Computed values

We ran optB88-vdW//r²SCAN+rVV10 on the reaction Hf(NEtMe)4 → C12H31HfN4* + H* (by C-H scission; Hf(NEtMe)4 = tetrakis(ethylmethylamido)hafnium) at a full inhibitor layer of acetylacetone (enol) (bound by Hacac → C5H7O2* + ½ H2; 2.7 per nm²) on bare (110) face of tungsten (surface cell area 1.48 nm²) (remark: not checked against measurements) and found that its TS energy relative to separated reactants is 1.14 eV, its transition-state energy relative to the adsorbed state is 2.23 eV and its inhibitor-induced shift in transition-state energy (inhibited minus uninhibited surface, each at its best site) is 3.86 eV.
When the aqueous-phase reaction of the HF$_2$⁻ anion with the cyclic silicon nitride cluster Si(NH$_2$)$_2$NH(SiH$_2$NH)$_2$ that breaks the Si–N bond of Si(NH$_2$)$_2$-NH (associative attack at 1 molar etchant, with 3 more water molecules included explicitly) is calculated with ωB97M-V/SMD//B3LYP-D4 (remark: this method missed its lab check), the Gibbs free energy of association of the separated reactants into the reactant complex at 25 °C is 21.5 kJ/mol, the ΔG‡(TS1) vs. separated reactants (Si–F formation, 25 °C) is 34.1 kJ/mol, the free energy of intermediate 1 (adduct) at 25 °C with respect to the separated reactants is 2.9 kJ/mol, the relative Gibbs energy of the adduct INT2 (25 °C, separated reactants as zero) is 47.1 kJ/mol, the Int3 adduct free energy vs. free reactants (25 °C) is 15.9 kJ/mol and the G(TS4) − G(separated reactants) for Si-N cleavage at 25 °C is 19.8 kJ/mol.
When *CH$_3$C(CH)(CH$_3$)NH$_2$ + *O → *CH$_3$C(C)(CH$_3$)NH$_2$ + *OH on Ru(0001) is calculated with optB88-vdW//rev-vdW-DF2 (remark: the same calculation in rev-vdW-DF2 missed its lab check), the activation barrier from reactants adsorbed at infinite separation is 1.45 eV.
When the gas-phase dissociation MoMe(CO)2 → Mo(CO)2 + CH3 is calculated with B2GP-PLYP-D3(BJ)//ωB97X-D3(BJ) (remark: not checked against measurements; a ground state's spin is unsure), the ΔE$_{diss}$(0 K) is 2.56 eV.
We ran PBEsol (partly with r²SCAN force constants) + T-matrix and Boltzmann transport on interstitial Li in cubic BAs (F-43m) (charge +1, no free-carrier scattering, 1e20 defects/cm³) (remark: the same calculation in r2SCAN missed its lab check on dopants that give free carriers) and found that its 200 K lattice thermal conductivity is 416 W/m·K, its 400 K lattice thermal conductivity is 251 W/m·K and its 600 K lattice thermal conductivity is 183 W/m·K.
We ran ωB97M-V//ωB97X-D3(BJ) on the gas-phase dissociative electron attachment e⁻ + SiMe3(OH) → SiMe3 + OH⁻ (remark: not checked against measurements) and found that its thermochemical threshold E$_{th}$(0 K) is 3.95 eV.
When the etch step (*O)3Si(CH3) + HCl(g) → (*O)3SiCl + CH4(g) (HCl replacing CH3) on α-cristobalite SiO2(101) with 4.9 Si-CH3 per nm² (cell area 1.63 nm²) is calculated with transition-state theory on HSE06-D3(BJ)//r²SCAN+rVV10 (remark: r2SCAN+rVV10 missed its lab check on barriers), the log10 of the rate of passage through the TS in s⁻¹ per free site from the gas-phase reactant at 1 Torr and 25 °C is -26.9, the log10 of the rate of passage through the TS in s⁻¹ per free site from the gas-phase reactant at 1 Torr and 250 °C is -14.2, the log10 of the rate of passage through the TS in s⁻¹ per free site from the gas-phase reactant at 1 Torr and 600 °C is -7.4, the log₁₀[k(25 °C)/s⁻¹] for reaction from the adsorbed complex is -22.4, the log₁₀[k(250 °C)/s⁻¹] for reaction from the adsorbed complex is -7.6 and the log₁₀[k(600 °C)/s⁻¹] for reaction from the adsorbed complex is 0.2.
When the unimolecular decomposition of Ir(O)H(g) to IrH(g) and O(g) is calculated with ωB97M-V//ωB97X-D3(BJ) (remark: not checked against measurements), the ΔE$_{diss}$(0 K) is 4.48 eV.
When an In atom (bonded to 6 O; 3.03 Å from the defect) at interstitial H (charge -1; as a hydroxyl; nearest metals Ga at 2.4 Å, Zn at 2.5 Å, Ga at 2.6 Å, Zn at 2.6 Å and Zn at 3.0 Å) in amorphous InGaZnO$_4$ with a low mass density of 5.24 g cm⁻³ is calculated with HSE06 on r²SCAN geometries (remark: such values missed their lab check, which had only other elements; a learned potential made the glass; metals trap two of the electrons, and in HSE06 such forms are almost never as stable as charge +1; includes a lasting rearrangement of the glass; the sign means little, as η is near 1), the quadrupole coupling constant C_Q of ¹¹⁵In is -115 MHz.
When a freestanding corundum-type Ga$_2$O$_3$ (α phase, R-3c) nanosheet with (11-20) faces and a thickness of 6 cation layers (Miller indices referred to a 5.0 × 5.0 × 13.4 Å cell, 2 HF adsorbed per 39 Å² surface cell on each side) is calculated with r²SCAN+rVV10 (remark: not checked against measurements; sensitive to the arrangement of H), the unsigned vacuum potential jump ΔV$_{vac}$ between opposite faces is 0.00 eV and the ΔIP vs. bare film (bulk VBM reference, mean of both surfaces) is -0.19 eV.
When the InAs model cluster InCl$_2$(H$_2$O)-AsH$_2$ at the second transition state of its indium–arsenic bond scission by HCl in aqueous medium (3 further explicit waters, etchant at 1 mol/L, its parts already together, a path on which the metal first binds the new group; at this point: H transfer) is calculated with ωB97M-V/SMD//B3LYP-D4, the WBI of the In–As bond to the leaving group is 0.77, the IAO partial charge of the central In is 1.01 e and the IAO charge on the leaving As is 0.16 e.
When the gas-phase dissociation GaF3(PMe3) → GaF2(PMe3) + F is calculated with r²SCAN-D4//ωB97X-D3(BJ) (remark: not checked against measurements), the ΔE$_{diss}$(0 K) is 5.55 eV.
We ran ωB97M-V//r²SCAN+rVV10 with a CCSD(T) cluster correction on the reaction Si2H6(g) + H* → Si2H5* + H2(g) (exchange with a surface group; the molecule's Si atom gives one of its own H atoms to the leaving group, and takes the surface's) at a surface Ge atom next to Si on H-terminated Si(001)-(2×1) (2.36 nm² supercell) (remark: not checked against measurements) and found that its adsorption energy of the reactant before it reacts (negative values mean binding) is -0.49 eV, its reaction energy after desorption of the gaseous product, relative to the separated reactants is -0.49 eV, its reaction energy to the adsorbed product state, referenced to the separated reactants, before desorption is -0.56 eV and its desorption energy of the gas-phase product is 0.07 eV.
When the gas-phase reaction Sn(SiH3)4 → Sn(SiH3)3 + SiH3 is calculated with a collision-limit estimate on ωB97M(2)//PBE0-D3(BJ) (remark: not checked against measurements), the log10 of the upper-bound first-order rate constant (s⁻¹) in the high-pressure limit at 200 °C is -10.8, the log10 of the upper-bound first-order rate constant (s⁻¹) in the high-pressure limit at 300 °C is -5.6 and the log10 of the upper-bound first-order rate constant (s⁻¹) in the high-pressure limit at 400 °C is -1.9.
We ran r²SCAN+rVV10 on Sr$_4$Ti$_3$O$_{10}$:La,Al (RP structure, 1 La_Sr and 1 Al_Ti per 2 f.u.) (lowest-energy configuration found, zero stress, space group C2) (remark: not checked against measurements) and found that its effective coordination number of La is 11.1, its maximum La displacement from the ideal position is 0.10 Å, its average bond length d$_{av}$ of Ti is 1.949 Å, its shortest Ti–X bond (X = any bonded atom) is 1.917 Å, its effective coordination number of Ti is 6 and its maximum Ti displacement from the ideal position is 0.08 Å.
We ran transition-state theory on rev-vdW-DF2//r²SCAN+rVV10 on the etch step (*Si)GeH3 + HF(g) → *SiH + GeH3F(g) (HF breaking the last Ge-Si back bond) on Si(111) with a full layer of H, one on each top Si atom (1.15 nm² supercell) (remark: r2SCAN+rVV10 missed its lab check on barriers) and found that its lg(r/s⁻¹) per free surface site at 25 °C, starting from the gas at a pressure of 1 Torr is -23.3, its lg(r/s⁻¹) per free surface site at 250 °C, starting from the gas at a pressure of 1 Torr is -12.1, its lg(r/s⁻¹) per free surface site at 600 °C, starting from the gas at a pressure of 1 Torr is -6.0 and its log10 of the rate coefficient in s⁻¹ for crossing the activation barrier from the adsorbed state, 25 °C is -16.5.
When the hcp Ru(0001) / C11b MoSi2(110) junction (ordered bottom → top, 3:1 lateral supercell, strained ≤1.9%, close-packed directions in parallel) is calculated with r²SCAN (remark: an idealized interface), the areal Bader charge density of the bottom Ru is -3.6 e/nm² and the net Bader charge per unit area of the upper MoSi$_2$ is 3.6 e/nm².
When the reaction O-H* + AlMe2(OiPr) → O-AlMe2* + iPrOH (AlMe2(OiPr) = isopropoxodimethylaluminium) at a full inhibitor layer of acetic acid (bound by AcOH + OH* → C2H3O2* + H2O; 5.4 per nm²) on amorphous Al2O3 with 7.2 OH per nm² (1.11 nm² cell, gas at 10 Pa) is calculated with transition-state theory on rev-vdW-DF2//r²SCAN+rVV10 (remark: not checked against measurements; one patch of a glass that a learned potential made; the reference layer relaxed to a lower form; the slab has a lower form; with estimated vibrations), the Arrhenius activation energy referenced to the adsorbed state at 250 °C is 2.63 eV, the log k (base 10, k in s⁻¹) for the surface reaction from the adsorbed state at 250 °C is -12.3, the log10(k$_{rev}$/s⁻¹) at 250 °C is 7.3 and the log10 of the fraction of impinging molecules that react at 250 °C is -23.5.
When gaseous HfF (name: hafnium monofluoride) is calculated with ωB97M-V without VV10//ωB97X-D3(BJ) (remark: not checked against measurements), the mean electronic polarisability at zero frequency is 12.3 Å^3.
When a surface Rh atom (bonded to 9 Rh, and to Ga of the adsorbate; level with the adsorbate-free surface's top heavy atom; one of 2 alike) beside reacted GaEt3 (split into C2H5Ga (on Rh) and 2 × C2H5 (on Rh)) on bare Rh(111) (coverage 1.01 per nm²) is calculated with PBEsol ΔSCF on r²SCAN+rVV10 geometries (remark: its lab check passed, but had no case like this; other products may be lower), the Rh 3d5/2 core-level binding energy relative to E$_F$ (calibrated against one experimental peak) is 306.84 eV and the Rh 3d5/2 binding energy shift relative to the substrate peak is -0.38 eV.
We ran ωB97M-V/SMD//B3LYP-D4 on the aqueous reaction HCl + Ge(OH)3(SGeH3) → GeCl(OH)3 + SH(GeH3) (undissociated molecules at 1 mol/L in pure water, no explicit solvent) (remark: checked against only a few measurements) and found that its Δ$_r$G(25 °C) is -24.4 kJ/mol and its ΔE$_{elec}$ of reaction is -14.5 kJ/mol.
When H interstitial near the amorphous HfO$_2$/amorphous InGaZnO$_4$ interface (d = 5.2 Å from interface 1 into a-HfO$_2$, bonding: 1 O (q = +1), 2 Hf (q = -1)) is calculated with HSE (remark: one site in one model; shallow levels aren't counted), the stable defect charge from VBM to CBM of amorphous InGaZnO$_4$ is 1 e.
When the reaction Mo(CO)6 → MoC6O6(NH2)* (in which the surface's Si-N bond parts, with what it took from the surface in brackets) at a full inhibitor layer of trichloro(propyl)silane (bound by Si(nPr)Cl3 + H* → SiC3H7Cl2* + HCl; 2.6 per nm²) on a-Si$_3$N$_4$ slab terminated by NH$_2$ (4.3 nm⁻²) and NH (4.3 nm⁻²) (surface cell area 1.16 nm²) is calculated with r²SCAN+rVV10 (remark: not checked against measurements; a higher saddle may lie on the way; an unconfirmed saddle; its edge-sharing tetrahedra may be unusually reactive; one patch of a glass that a learned potential made; the slab has a lower form), the TS energy relative to separated reactants is 2.65 eV, the transition-state energy relative to the adsorbed state is 3.26 eV and the inhibitor-induced shift in transition-state energy (inhibited minus uninhibited surface, each at its best site) is 1.66 eV.
When a Ti atom (bonded to 1 O at 2.05 Å and 5 N at 2.08 to 2.12 Å; bonded to the added O; 2.1 Å into the electrode from the electrode's outer plane) at O on N's site (in the electrode's outer plane) in a stack of HfO$_2$ (amorphous) contacted on both sides by TiN(001) is calculated with LAK ΔSCF on r²SCAN geometries (remark: atoms' shifts narrowly missed their lab check; one small model of the interface; the stack has a lower, rebuilt form), the Ti 2p3/2 core-level binding energy referenced to E$_F$ and calibrated against one experimental peak is 455.08 eV and the Ti 2p CLS vs. the average BE in the defect-free electrode interior is 0.02 eV.
We ran r²SCAN on wurtzite AlN with Zn on 8.33% of the cation sites and Si on 8.33% of the cation sites (stress-free, one quasi-random Al40Zn4Si4N48 cell) and found that its longitudinal acoustic velocity along c (open circuit) is 10.66 km/s.
When an O atom (bonded to 1 In and 3 Ga; 2.71 Å from the defect) at interstitial H (charge -1; as H on metal; nearest metals Ga at 1.6 Å, Ga at 2.5 Å, Ga at 2.5 Å, In at 2.9 Å and Ga at 3.2 Å) in a-In-Ga-O (cation ratio In:Ga = 1:1) is calculated with LAK on r²SCAN geometries (remark: such values missed their lab check; a learned potential made the glass; usually not the lowest form at this charge; the sign means little, as η is near 1), the ¹⁷O quadrupolar coupling constant C_Q is 2.64 MHz.
We ran r²SCAN on the Sc vacancy on Sc/Si-terminated CrB-type ScSi(001) (ideal cut) (remark: not checked against measurements; a lower path may exist) and found that its ν$_0$ across [100] from the Vineyard formula is 18 THz and its magnitude of the imaginary mode frequency at the saddle point for the hop across [100] is 2.5 THz.
When an isolated neutral He–Rh atom pair (classical trajectories on the repulsive branch of the lowest potential curve found, at the stated c.m. energy) is calculated with scalar-relativistic LDA (remark: not checked against measurements), the momentum transfer cross-section σ$_{mt}$ at a collision energy of 100 eV is 1.49 Å², the momentum transfer cross-section σ$_{mt}$ at a collision energy of 300 eV is 0.787 Å², the momentum transfer cross-section σ$_{mt}$ at a collision energy of 1000 eV is 0.332 Å² and the momentum transfer cross-section σ$_{mt}$ at a collision energy of 3000 eV is 0.119 Å².
We ran r²SCAN + T-matrix and Boltzmann transport on O$_\text{i}$ in aluminum arsenide (N$_{defect}$ = 1e20 cm^-3, charge state -2, free-carrier scattering omitted) (remark: this method missed its lab check on dopants that give free carriers; the defect's scattering is probably a little low) and found that its phonon thermal conductivity at 300 K including only the defect's force-constant perturbation and not its mass is 34.8 W/m·K.
We ran PBE0-D3(BJ)//ωB97X-D3(BJ) on the gas-phase dissociative ionization e⁻ + MoPhF5 → MoPhF4 + F⁺ + 2 e⁻ (remark: not checked against measurements) and found that its thermochemical threshold E$_{th}$(0 K) is 20.35 eV.
When the reactant complex of the gas-phase oxidative addition Rh(acac) + NH3 → RhH(acac)(NH2) (triplet; acac: acetylacetonate) is calculated with ωB97X-D3(BJ), the N-H bond length (bond that breaks during the reaction) is 1.02 Å, the nitrogen-hydrogen bond order from Mayer analysis for the bond that the reaction breaks is 0.97, the d(Rh–N) for the bond formed by the reaction is 2.17 Å, the Rh–N Mayer BO (bond made in the reaction) is 0.41, the d(Rh–H) for the bond formed by the reaction is 2.58 Å and the Rh–H Mayer BO (bond made in the reaction) is 0.00.
When the gas-phase ion-pair formation e⁻ + SiH2(OtBu) → SiH(OtBu)⁺ + H⁻ + e⁻ is calculated with ωB97M-V//ωB97X-D3(BJ) (remark: not checked against measurements), the thermochemical threshold E$_{th}$(0 K) is 9.47 eV.